the hydrolysis of the Si–F bond of SiH<sub>3</sub>-F in water (associative pathway in pure water, 3 extra explicit H2O) was studied in ωB97M-V/SMD//B3LYP-D4 (remark: this method missed its lab check; the change with temperature is unreliable), where its Gibbs energy barrier at 80 °C (largest rise from the reactants or any minimum reached first) equals 73.1 kJ/mol, its log10 of the Eyring rate per bond in s⁻¹ (80 °C, in pure water) equals 2.1, its Gibbs energy barrier at 160 °C (largest rise from the reactants or any minimum reached first) equals 85.0 kJ/mol and its log10 of the Eyring rate per bond in s⁻¹ (160 °C, in pure water) equals 2.7.

Si–C bond cleavage by aqueous OH⁻ in the low-k organosilicate cluster model SiF<sub>3</sub>-CH<sub>3</sub> (1 further explicit water, etchant at 1 mol/L, associative path) was studied in ωB97M-V/SMD//B3LYP-D4 (remark: this method missed its lab check; the change with temperature is unreliable; with so few waters the separated reactants lie too high, so the etchant seems too reactive), where its Gibbs energy barrier at 80 °C (largest rise from the reactants or any minimum reached first) equals 146.1 kJ/mol and its log10 of the Eyring rate per bond in s⁻¹ (80 °C, 1 mol/L of etchant) equals -8.7.

aq. Br<sub>2</sub> oxidation of In(OH)<sub>2</sub>(H<sub>2</sub>O)-AsH<sub>2</sub> (In-As bond, InAs cluster model) (3 extra explicit H2O, [etchant] = 1 M, multistep oxidation pathway) was studied in ωB97M-V/SMD//B3LYP-D4 (remark: this method missed its lab check; the change with temperature is unreliable; another path, with a much lower barrier, may be taken instead; rough, as its top isn't a saddle; the metal has fewer neighbors than in many solids, so may react far more easily than its film; the metal may hold too few waters; ωB97M-V's barriers on metals are below measured ones), where its Gibbs energy barrier at 80 °C (largest rise from the reactants or any minimum reached first) equals 25.4 kJ/mol and its log10 of the Eyring rate per bond in s⁻¹ (80 °C, 1 mol/L of etchant) equals 9.1.

the F⁻-assisted Si–O hydrolysis step in the aqueous etching of SiO<sub>2</sub> (modeled by the Si(OH)<sub>3</sub>-OSi(OH)<sub>3</sub> cluster) (microsolvated by 3 extra waters, 1 mol/L etchant, associative route) was studied in ωB97M-V/SMD//B3LYP-D4 (remark: this method missed its lab check; the change with temperature is unreliable), where its Gibbs energy barrier at 80 °C (largest rise from the reactants or any minimum reached first) equals 71.8 kJ/mol and its log10 of the Eyring rate per bond in s⁻¹ (80 °C, 1 mol/L of etchant) equals 2.3.

Within ωB97M-V/SMD//B3LYP-D4, the aqueous cleavage of the Sn-O bond of Sn(OH)3-OGa(OH)2(H2O) (a cluster model of an oxide of In, Ga, Zn or Sn, such as IGZO or ITO) by acid hydrolysis with H3O⁺ (microsolvated by 3 additional H2O, c(etchant) = 1 mol/L, bond hydrolysis) (remark: this method missed its lab check; the change with temperature is unreliable; the metal has fewer neighbors than in many solids, so may react far more easily than its film; the metal may hold too few waters; ωB97M-V's barriers on metals are below measured ones; forms with a further bridge, which can be much lower, were left out) is found to have a Gibbs energy barrier at 80 °C (largest rise from the reactants or any minimum reached first) of 44.0 kJ/mol, a log10 of the Eyring rate per bond in s⁻¹ (80 °C, 1 mol/L of etchant) of 6.4, a Gibbs energy barrier at 160 °C (largest rise from the reactants or any minimum reached first) of 44.8 kJ/mol and a log10 of the Eyring rate per bond in s⁻¹ (160 °C, 1 mol/L of etchant) of 7.5.

Within ωB97M-V/SMD//B3LYP-D4, the reaction of NH<sub>3</sub> with Zr(OH)<sub>3</sub>–OZr(OH)<sub>3</sub> (model compound for ZrO<sub>2</sub>) that cleaves the Zr–O linkage in aqueous solution (3 extra explicit H2O, [etchant] = 1 M, incoming ligand coordinates to the metal first) (remark: this method missed its lab check; the change with temperature is unreliable; the metal has fewer neighbors than in many solids, so may react far more easily than its film; the metal may hold too few waters; ωB97M-V's barriers on metals are below measured ones; forms with a further bridge, which can be much lower, were left out) is found to have a Gibbs energy barrier at 80 °C (largest rise from the reactants or any minimum reached first) of 68.0 kJ/mol and a log10 of the Eyring rate per bond in s⁻¹ (80 °C, 1 mol/L of etchant) of 2.8.

acid attack by aqueous H<sub>3</sub>O⁺ on the silicon nitride model cluster Si(NH<sub>2</sub>)F<sub>2</sub>-N(SiH<sub>3</sub>)<sub>2</sub> with hydrolysis of its Si–N bond (microsolvated by 3 extra waters, 1 mol/L etchant, associative route) was studied in ωB97M-V/SMD//B3LYP-D4 (remark: this method missed its lab check; the change with temperature is unreliable; ωB97M-V's Si-N barriers are far below those from measured etch rates), where its Gibbs energy barrier at 80 °C (largest rise from the reactants or any minimum reached first) equals 46.7 kJ/mol, its log10 of the Eyring rate per bond in s⁻¹ (80 °C, 1 mol/L of etchant) equals 6.0, its Gibbs energy barrier at 160 °C (largest rise from the reactants or any minimum reached first) equals 62.2 kJ/mol and its log10 of the Eyring rate per bond in s⁻¹ (160 °C, 1 mol/L of etchant) equals 5.5.

Within ωB97M-V/SMD//B3LYP-D4, Ge-Si bond breaking by H2O in the water-solvated GeF<sub>3</sub>-SiH<sub>3</sub> cluster model of SiGe (associative pathway in pure water, 3 extra explicit H2O) (remark: this method missed its lab check; the change with temperature is unreliable; ωB97M-V's barriers for Ge and SiGe are far above those from measured etch rates) is found to have a Gibbs energy barrier at 80 °C (largest rise from the reactants or any minimum reached first) of 199.5 kJ/mol, a log10 of the Eyring rate per bond in s⁻¹ (80 °C, in pure water) of -16.6, a Gibbs energy barrier at 160 °C (largest rise from the reactants or any minimum reached first) of 212.7 kJ/mol and a log10 of the Eyring rate per bond in s⁻¹ (160 °C, in pure water) of -12.7.

aq. H<sub>2</sub>SO<sub>5</sub> oxidation of SiH<sub>2</sub>(GeH<sub>3</sub>)-GeH<sub>3</sub> (Si-Ge bond, SiGe cluster model) (3 more explicit waters, c(etchant) = 1 mol/L, etchant preassembled, oxidation in one step) was studied in ωB97M-V/SMD//B3LYP-D4 (remark: this method missed its lab check; the change with temperature is unreliable; ωB97M-V's barriers for Ge and SiGe are far above those from measured etch rates), where its Gibbs energy barrier at 80 °C (largest rise from the reactants or any minimum reached first) equals 146.2 kJ/mol, its log10 of the Eyring rate per bond in s⁻¹ (80 °C, 1 mol/L of preassociated etchant) equals -8.8, its Gibbs energy barrier at 130 °C (largest rise from the reactants or any minimum reached first) equals 154.7 kJ/mol and its log10 of the Eyring rate per bond in s⁻¹ (130 °C, 1 mol/L of preassociated etchant) equals -7.1.

Si-H bond cleavage in Si(GeH<sub>3</sub>)(SiH<sub>3</sub>)<sub>2</sub>-H (SiGe cluster model) by aqueous HF<sub>2</sub>⁻ (adduct-free direct pathway, 1 M etchant, 3 added explicit waters) was studied in ωB97M-V/SMD//B3LYP-D4 (remark: this method missed its lab check; the change with temperature is unreliable), where its Gibbs energy barrier at 80 °C (largest rise from the reactants or any minimum reached first) equals 82.6 kJ/mol and its log10 of the Eyring rate per bond in s⁻¹ (80 °C, 1 mol/L of etchant) equals 0.6.

aqueous-phase hydrolysis by H2O of the Si–O bond of the SiO_xN_y model cluster Si(NHSiH<sub>3</sub>)<sub>2</sub>(OH)-OSiH<sub>3</sub> (associative pathway in pure water, 3 extra explicit H2O) was studied in ωB97M-V/SMD//B3LYP-D4 (remark: this method missed its lab check; the change with temperature is unreliable), where its Gibbs energy barrier at 80 °C (largest rise from the reactants or any minimum reached first) equals 98.9 kJ/mol, its log10 of the Eyring rate per bond in s⁻¹ (80 °C, in pure water) equals -1.8, its Gibbs energy barrier at 160 °C (largest rise from the reactants or any minimum reached first) equals 116.0 kJ/mol and its log10 of the Eyring rate per bond in s⁻¹ (160 °C, in pure water) equals -1.0.

acid attack by aqueous H<sub>3</sub>O⁺ on the silicon nitride model cluster Si(NH<sub>2</sub>)<sub>2</sub>(OH)-NHSiH<sub>3</sub> with hydrolysis of its Si–N bond (no further explicit waters, etchant at 1 mol/L, associative path) was studied in ωB97M-V/SMD//B3LYP-D4 (remark: this method missed its lab check; the change with temperature is unreliable; probably overstates the barrier, as another protonated group would leave first; with so few waters the separated reactants lie too high, so the etchant seems too reactive; ωB97M-V's Si-N barriers are far below those from measured etch rates), where its Gibbs energy barrier at 80 °C (largest rise from the reactants or any minimum reached first) equals 124.6 kJ/mol, its log10 of the Eyring rate per bond in s⁻¹ (80 °C, 1 mol/L of etchant) equals -5.6, its Gibbs energy barrier at 160 °C (largest rise from the reactants or any minimum reached first) equals 125.5 kJ/mol and its log10 of the Eyring rate per bond in s⁻¹ (160 °C, 1 mol/L of etchant) equals -2.2.

the Si-O bond-breaking step in PSG wet etching by aqueous HF (cluster model Si(OH)<sub>3</sub>-OPO(OH)<sub>2</sub>) (microsolvated by 3 extra waters, 1 mol/L etchant, associative route) was studied in ωB97M-V/SMD//B3LYP-D4 (remark: this method missed its lab check; the change with temperature is unreliable), where its Gibbs energy barrier at 80 °C (largest rise from the reactants or any minimum reached first) equals 38.1 kJ/mol and its log10 of the Eyring rate per bond in s⁻¹ (80 °C, 1 mol/L of etchant) equals 7.2.

the aqueous cleavage of the Hf-O bond of Hf(OH)3-OTi(OH)3 (a cluster model of doped or mixed HfO2) by OH⁻ (microsolvated by 3 additional H2O, c(etchant) = 1 mol/L, bond hydrolysis) was studied in ωB97M-V/SMD//B3LYP-D4 (remark: this method missed its lab check; the change with temperature is unreliable; the metal has fewer neighbors than in many solids, so may react far more easily than its film; the metal may hold too few waters; ωB97M-V's barriers on metals are below measured ones; forms with a further bridge, which can be much lower, were left out), where its Gibbs energy barrier at 80 °C (largest rise from the reactants or any minimum reached first) equals 71.4 kJ/mol and its log10 of the Eyring rate per bond in s⁻¹ (80 °C, 1 mol/L of etchant) equals 2.3.

Within ωB97M-V/SMD//B3LYP-D4, the rupture of the Si–O bond in the SiF<sub>2</sub>-O moiety of the SiF<sub>2</sub>O(SiH<sub>2</sub>O) ring (a cluster mimicking strained SiO<sub>2</sub>) by HF in aqueous medium (microsolvated by 3 extra waters, 1 mol/L etchant, associative route) (remark: this method missed its lab check; the change with temperature is unreliable; rough, as its top isn't a saddle) is found to have a Gibbs energy barrier at 80 °C (largest rise from the reactants or any minimum reached first) of 41.8 kJ/mol and a log10 of the Eyring rate per bond in s⁻¹ (80 °C, 1 mol/L of etchant) of 6.7.

Within ωB97M-V/SMD//B3LYP-D4, the aqueous cleavage of the Si-O bond of Si(OH)2F-OSi(OH)3 (a cluster model of SiO2) by H2O2 (keeping its O-O bond) (3 further explicit waters, etchant at 1 mol/L, associative path) (remark: this method missed its lab check; the change with temperature is unreliable) is found to have a Gibbs energy barrier at 80 °C (largest rise from the reactants or any minimum reached first) of 87.7 kJ/mol and a log10 of the Eyring rate per bond in s⁻¹ (80 °C, 1 mol/L of etchant) of -0.1.